{"compound": "short-circuited Mo(110)/Hf₀.₅Zr₀.₅O₂(001)/Mo(110) capacitor with a polar Pca2_1 film", "system": "8 cation planes thick, ordered alloy, bcc Mo strained to fit the film, abrupt single-domain model, polarization counted from cubic fluorite, with Mo in place of all the outermost cations and 1 O added for each outermost cation at its top interface, polarized toward the top interface, at the interface that the polarization points away from", "method": "r2SCAN+rVV10", "remark": "not checked against measurements", "areal density of contacts from the film's Zr to the electrode's Mo [per nm²]": 13.9, "shortest length of contacts from the film's Zr to the electrode's Mo [Å]": 2.96, "mean length of contacts from the film's Zr to the electrode's Mo [Å]": 3.43}